{"formula": "HF-modified Si(100) (3.4 HF nm⁻² added to the bare p(2×2) buckled-dimer surface)", "case": "recoil ejection of SiF from the surface, single 8.667 eV recoil event, entire SiF fragment knocked perpendicularly away from the surface, initially held by 3 Si–Si bonds with its Si atom 1.51 Å lower than the highest atom, lateral cell area 1.18 nm², 0 K", "xc": "r²SCAN molecular dynamics", "maximum substrate atom displacement at the moment of SiF escape [Å]": 1.10}
{"formula": "Si0.5Ge0.5(100)(2×1) with one H at each end of every dimer, after taking up 2.4 × 10¹⁴ HCl/cm²", "case": "recoil ejection of GeH2 from the surface, single 5.174 eV recoil event, entire GeH2 fragment knocked perpendicularly away from the surface, initially held by 2 Ge–Ge bonds with its Ge atom 3.11 Å lower than the highest atom, lateral cell area 1.22 nm², 0 K", "xc": "r²SCAN molecular dynamics", "maximum substrate atom displacement at the moment of GeH2 escape [Å]": 1.74}